Simulation summary

LAK run on zinc-blende InSb in F-43m finished: computed bandgap energy = 0.28 eV [expt.: band gap 0.18 eV (cubic, 300 K)]
r2SCAN run on MoCuMn2O6 in R3 finished: computed bandgap energy = 0.00 eV